PBEsol ΔSCF on r²SCAN+rVV10 geometries run on pristine AlN(101̄0), surface Al atom (bonded to 3 N, and to Cl of the adsorbate; 0.1 Å above the adsorbate-free surface's top heavy atom) beside reacted MoO2Cl2 (split into ClMoO2 (on Al and N) and Cl (on Al)), θ = 1.08 nm⁻² (remark: its lab check passed, but had no case like this; its calibration, in a metal, may not carry over; other products may be lower) finished: Al 2p3/2 BE (vs. E_vac of the adsorbate-free surface, one-point calibration to experiment) = 77.42 eV